Computed values

Ga₂InP₃ [P3m1, No. 156], (0001) in-plane biaxial strain of +1.5%
functional: PBEsol+D3(BJ)
volume: 22 Å³ per atom